DFT results

r2SCAN meta-GGA run on NdCu3Fe4O12 (space group Im-3) finished: mean spins with what they induce (Fe) = 4.66 μB
r2SCAN+U run on triclinic FeCaF6 (space group #2) finished: mean spins with what they induce (Fe) = 4 μB
r2SCAN meta-GGA run on monoclinic RuZnCa2O6 (space group #12) finished: mean spins with what they induce (Ru) = 1.98 μB
r2SCAN meta-GGA run on tetragonal RhBa4O6 (space group #139) finished: mean spins with what they induce (Rh) = 1.1 μB
r2SCAN meta-GGA run on hexagonal ZrScSi (space group #189) (remark: With all its spins parallel, the crystal lies 15 meV per spin above this order in r2SCAN, which is far more than in the model. So its spins don't follow the model, and none of these values can be relied on) finished: mean spins with what they induce (Zr) = 1.8 μB
r2SCAN meta-GGA run on monoclinic InCoBa2O5 (space group #4) finished: mean spins with what they induce (Co) = 3.84 μB
r2SCAN+U run on Ba8EuB6N12 (space group Pm-3m) finished: mean spins with what they induce (Eu) = 6.98 μB
r2SCAN meta-GGA run on orthorhombic NiSm2BaO5 (space group #71) finished: mean spins with what they induce (Ni) = 1.91 μB
r2SCAN meta-GGA run on orthorhombic FeAg2O4 (space group #70) finished: mean spins with what they induce (Fe) = 3.81 μB
r2SCAN meta-GGA run on Pt2NiGe (space group P4/mmm) finished: mean spins with what they induce (Ni) = 0.57 μB
r2SCAN meta-GGA run on rhombohedral PdRh2Cr (space group #166) finished: mean spins with what they induce (Cr) = 1.78 μB
r2SCAN+U run on tetragonal IrEu2H5 (space group #107) finished: mean spins with what they induce (Eu) = 7 μB
r2SCAN+U+rVV10 run on trigonal NiMgCs2Cl6 (space group #164) finished: mean spins with what they induce (Ni) = 2 μB
r2SCAN meta-GGA run on trigonal PtMgSbO6 (space group #163) finished: mean spins with what they induce (Pt) = 0.98 μB
r2SCAN meta-GGA run on rhombohedral V3ScCs2F12 (space group #166) finished: mean spins with what they induce (V) = 2.67 μB
r2SCAN meta-GGA run on LaFeGa2 (space group Cmcm) finished: mean spins with what they induce (Fe) = 2.42 μB
r2SCAN meta-GGA run on orthorhombic Rh4Ni (space group #71) finished: mean spins with what they induce (Ni) = 0.99 μB
r2SCAN+U run on cubic UMnBa2O6 (space group #225) finished: mean spins with what they induce (Mn) = 5 μB
r2SCAN meta-GGA run on monoclinic PdLi4SbO6 (space group #5) finished: mean spins with what they induce (Pd) = 1 μB
r2SCAN+rVV10 run on C9H11MnN9O2 (space group C2/c) finished: mean spins with what they induce (Mn) = 5 μB
r2SCAN+U+rVV10 run on Fe2GeI8 (space group C2/m) finished: mean spins with what they induce (Fe) = 5 μB
r2SCAN+U run on K4CoMo4O15 (space group P-1) finished: mean spins with what they induce (Co) = 3 μB
r2SCAN meta-GGA run on monoclinic IrAcF7 (space group #4) finished: mean spins with what they induce (Ir) = 1 μB
r2SCAN+U run on MgMnGa2O6 (space group R3) finished: mean spins with what they induce (Mn) = 3 μB
r2SCAN meta-GGA run on cubic ordered Sr0.5Ca0.5Ni2 (space group #216) finished: mean spins with what they induce (Ni) = 0.16 μB
r2SCAN meta-GGA run on GdF3 (space group Pnma) finished: mean spins with what they induce (Gd) = 7 μB
r2SCAN+U run on Al2Co3Si3O12 garnet finished: mean spins with what they induce (Co) = 3 μB
r2SCAN+rVV10 run on orthorhombic MnRb2GeS4 (space group #70) finished: mean spins with what they induce (Mn) = 5 μB
r2SCAN+U run on FeRhNbO6 (space group P42nm) finished: mean spins with what they induce (Fe) = 4 μB
r2SCAN meta-GGA run on CaNbSi2O7 (space group C2) finished: mean spins with what they induce (Nb) = 1 μB
r2SCAN+U run on rhombohedral NiBi2YO6 (space group #146) finished: mean spins with what they induce (Ni) = 3 μB
r2SCAN+U run on CaFeF4 (space group C2/c) finished: mean spins with what they induce (Fe) = 4 μB